Si3N4 capped with SiO2, interstitial O (charge -2; 3.2 Å into the amorphous Si3N4 from the interface; nearest its centre are O at 0.0 Å, Si at 1.6 Å and Si at 1.7 Å) in a stack / PBEsol on HSE06 geometries (remark: atoms' shifts narrowly missed their lab check; one small model of the interface; not converged with the cell's size) / initial-state N 1s binding-energy shift caused by the defect (one atom 3.0 Å from the defect's centre) -0.74 eV / initial-state N 1s binding-energy shift caused by the defect (one atom 3.1 Å from the defect's centre) -0.88 eV / initial-state Si 2p binding-energy shift caused by the defect (one atom 3.1 Å from the defect's centre) -0.63 eV / initial-state Si 2p binding-energy shift caused by the defect (one atom 3.5 Å from the defect's centre) -2.13 eV
Si4O5N2-covered Si(001), Si dangling bond (backed by two N and one O) with added OH (charge 0; 4.2 Å into the amorphous Si4O5N2 from the interface; nearest its centre are O at 0.5 Å, H at 1.0 Å and Si at 1.3 Å) in a stack / PBEsol on HSE06 geometries (remark: atoms' shifts narrowly missed their lab check; one small model of the interface) / initial-state N 1s binding-energy shift caused by the defect (one atom 2.8 Å from the defect's centre) -0.14 eV / initial-state Si 2p binding-energy shift caused by the defect (one atom 2.9 Å from the defect's centre) 0.03 eV / initial-state Si 2p binding-energy shift caused by the defect (one atom 3.2 Å from the defect's centre, the lower in value of 2 sorts there) 0.03 eV / initial-state Si 2p binding-energy shift caused by the defect (one atom 3.2 Å from the defect's centre, the higher in value of 2 sorts there) 0.13 eV / initial-state O 1s binding-energy shift caused by the defect (one atom 3.3 Å from the defect's centre) 0.07 eV / initial-state N 1s binding-energy shift caused by the defect (one atom 3.3 Å from the defect's centre) -0.13 eV
pseudomorphic Al0.25Ga0.75N/GaN(0001), N vacancy (charge +3; 1.6 Å into the Al0.25Ga0.75N from the interface at the N face (000-1) of GaN; nearest its centre are Al at 2.4 Å, Ga at 2.4 Å and Ga at 2.4 Å) in a stack / PBEsol on HSE06 geometries (remark: atoms' shifts narrowly missed their lab check; one small model of the interface; the alloy is an ordered stand-in) / initial-state N 1s binding-energy shift caused by the defect (mean over 4 atoms 3.2 Å from the defect's centre, the higher in value of 2 sorts there) 1.33 eV / initial-state Ga 2p binding-energy shift caused by the defect (one atom 3.2 Å from the defect's centre) 1.15 eV / initial-state N 1s binding-energy shift caused by the defect (mean over 2 atoms 3.3 Å from the defect's centre) 1.29 eV
GaN with Si3N4 films on its polar faces, N dangling bond (backed by two Si) (charge -1; 3.2 Å into the amorphous Si3N4 from the interface at the Ga face (0001) of GaN; nearest its centre are N at 0.0 Å, Si at 1.7 Å and Si at 1.7 Å) in a stack / PBEsol on HSE06 geometries (remark: atoms' shifts narrowly missed their lab check; one small model of the interface; the defect has rebonded away from its first site) / initial-state N 1s binding-energy shift caused by the defect (one atom 0.0 Å from the defect's centre) -0.55 eV / initial-state Si 2p binding-energy shift caused by the defect (mean over 2 atoms 1.7 Å from the defect's centre) -0.41 eV / initial-state Si 2p binding-energy shift caused by the defect (one atom 1.8 Å from the defect's centre) -0.77 eV / initial-state N 1s binding-energy shift caused by the defect (mean over 2 atoms 2.4 Å from the defect's centre) -0.66 eV / initial-state N 1s binding-energy shift caused by the defect (one atom 2.8 Å from the defect's centre) -0.32 eV / initial-state N 1s binding-energy shift caused by the defect (one atom 2.9 Å from the defect's centre, the lower in value of 2 sorts there) -0.41 eV